* VMo2 in Cmcm, No. 63: DFT-HSE06 theoretical band gap E_g 0.00 eV